Calculated properties

Calculations on Au2MgBaAs2 (P-3m1) with hybrid DFT (HSE06) (remark: doubtful: it includes the strain energy of another functional's geometry) yield a ΔEf of -0.7 eV/atom.
With DFT (LDA), we obtain for Mn5CoNi (R3m) (+1% biaxial strain in the (0001) plane) a mean density of states in a window of roughly ±0.2 eV centred on EF of 1.464 states/eV per atom.
With evGW0@r²SCAN, we obtain for LaSH (P-6m2) (at 6 GPa) a computed Eg of 3.6 eV.
With DFT (LDA), we obtain for PbSnPd4YMg (C2/m) a mean density of states in a window of roughly ±0.4 eV centred on EF of 0.424 states/eV per atom.
With DFT (r2SCAN), we obtain for Co3CuAl2 (P3m1) (at 6 GPa) a magnetization M of 0.8 μ_B/atom.
With DFT (LDA), we obtain for NiMg2O4 (Cmmm) (keeping the Mg2PdO4 lattice) (remark: doubtful) a conduction-band effective mass of 1.22 m_e.
With SCAN+rVV10, we obtain for cinnabar CdTe (P3121) (+3.6% shear strain between [11-20] and [0001]) a median photon energy hν for optical transitions of 3.548 eV, an energy relative to the unstrained structure of 2.437 meV/atom and a shear stress τ of 0.667 GPa.
Calculations on In7AlSb8 (Pmm2) (-4.5% uniaxial strain along [001]) with PET-OMAD-S (machine-learned potential) yield a cell volume per atom of 26 A^3/atom.